Q: What does r²SCAN+U give for CuNi2SbO6 [R3]?
A: The total magnetic moment per atom is 0.00 μB/atom.